First-principles data

According to HSE06, the (Ti_Al–Hf_Al) defect complex in wurtzite aluminium nitride (space group P63mc, hexagonal) (charge 0, spin 1, about C1 symmetry, nucleus: Ti with 4 N at 1.99 to 2.11 Å, part of the defect and with the most spin) (remark: transition-metal guests' couplings missed their lab check; much of the isotropic part may be the PAW potential's error; the orbital term is left out, and may be large) has an isotropic HFCC of titanium-47 of 13.7 MHz.
According to PBEsol ΔSCF on r2SCAN+rVV10 geometries, a C atom (bonded to H and C, and to Hf of the surface) of intact adsorbed C2H2 on hydroxylated monoclinic HfO2(-111) surface (2.3 terminal OH/nm², 2.3 bridging OH/nm²) (at a coverage of 0.76/nm²) (remark: its lab check passed, but had no case like this; a bond of the surface opens) has a binding energy Eb of the carbon 1s level with respect to the vacuum level of the surface without adsorbates (calibrated to one measured line) of 287.83 eV.
According to harmonic transition-state theory on rev-vdW-DF2, CH3CH2I* → CH3CHI* + H* on Mo(110) precovered with 10.7 F/nm² (surface cell area 1.12 nm²) (remark: this method missed its lab check on clean surfaces' barriers; the layer has a lower arrangement that the search missed; the layer rearranges into a higher form than its reference, and a lower one may exist) has a log10(k1/s⁻¹), forward step, T = 200 °C of 0.5, a log10(k1/s⁻¹), forward step, T = 300 °C of 2.5 and a log10(k1/s⁻¹), forward step, T = 400 °C of 3.9.
According to r²SCAN, an excess bromine atom in a-Ru50Ta50 (in one cell, at the highest saddle of the easiest endless path, with nearby atoms Ru 2.33, Ta 2.39, Ta 2.50, Ru 2.61, Ru 2.71, Ta 2.74, Ta 2.77, Ta 2.85 Å away, without zero-point energy) (remark: not checked against measurements; the chain of hops may not join up in DFT; for H in metallic glasses such barriers are mostly above the measured ones; a learned potential made the glass) has a permeability activation energy EΦ per atom referenced to Br2(g) of 4.17 eV.
At the HSE06 on r2SCAN geometries level, a Zn atom (bonded to 5 O; 3.08 Å from the defect) at an O vacancy with one H 2.3 Å away (charge +1; as H on metal; the missing O was bonded to 1 In, 1 Ga and 2 Zn; the metals nearest to the vacant site are Ga at 2.0 Å, Zn at 2.2 Å, Zn at 2.4 Å, In at 3.0 Å and Ga at 3.1 Å) in InGaZnO4 in the amorphous phase (remark: such values missed their lab check; a learned potential made the glass; the sign means little, as η is near 1) shows a ⁶⁷Zn C_Q of -14.8 MHz.
At the HISS level, the (O_i–Pt_Si) defect complex in elemental silicon-I (M_tot = 1 μ_B at q = +1, M_tot = 0 μ_B at q = 0) (remark: from an extrapolated curve; such barriers missed their lab check, and real ones can be far lower) shows a classical barrier for hole capture at charge state 0 (configuration-coordinate diagram) of 0.00 eV.
At the HSE06 ΔSCF on r2SCAN+rVV10 geometries level, a C atom (bonded to 3 H and O) of intact adsorbed MeOH on α-quartz SiO2(0001) with 9.7 F per nm² (coverage 0.70 per nm²) (remark: its lab check passed, but had no case like this) shows a binding energy Eb of the carbon 1s level with respect to the vacuum level of the surface without adsorbates (calibrated to one measured line) of 293.16 eV.
At the harmonic transition-state theory on rev-vdW-DF2 level, the surface reaction SiHCl3_ad → SiCl3_ad + H_ad on Si-terminated TaSi2(10-12) in the presence of 17.7 coadsorbed Ta per nm² (surface cell area 1.53 nm²) (remark: this method missed its lab check on clean surfaces' barriers; the layer has a lower arrangement that the search missed; the surface itself rearranges; the path may rise further; only an estimate, as no saddle converged; may be too fast, as any rise to the separated fragments isn't counted) shows a common logarithm of the reaction probability per molecule striking the surface from the gas at 300 °C of 0.0.